Simulation summary

1. CrPd14Cu [P4/mmm]: r2SCAN meta-GGA net magnetization 0.042 T, spin polarization at the Fermi level 42 %